compound	theory	remark	standard half-cell reduction potential versus SHE [V]
aqueous half-reaction [Cu(OH)3(H2O)] + e⁻ ⇌ [Cu(OH)3(H2O)]⁻	r2SCAN-D4/SMD//B3LYP-D4 with no outer waters and a literature proton hydration energy	the same calculation in ωB97M-V/SMD missed its lab check; the method's mean absolute error on like measurements is 0.26 V	0.63
the aqueous half-reaction [SnCl3(H2O)3]⁺ + 2 e⁻ ⇌ [SnCl3]⁻ + 3 H2O	DLPNO-CCSD(T)/CBS//B3LYP-D4 plus ωB97M-V/SMD solvation with no outer waters and a literature proton hydration energy	the same calculation in ωB97M-V/SMD missed its lab check; the method's mean absolute error on like measurements is 0.29 V	0.61
aqueous half-reaction [MoO2F3(OH)]²⁻ + e⁻ ⇌ [MoO2F3(OH)]³⁻	LC-ωPBE-D3(BJ)/SMD//B3LYP-D4 with no outer waters and a literature proton hydration energy	the same calculation in ωB97M-V/SMD missed its lab check; the method's mean absolute error on like measurements is 0.44 V	-1.20
aqueous [IrCl3(H2O)3]⁺/[IrCl3(H2O)3] redox couple	r2SCAN-D4/SMD//B3LYP-D4 with no outer waters and a literature proton hydration energy	the same calculation in ωB97M-V/SMD missed its lab check; the method's mean absolute error on like measurements is 0.26 V	1.44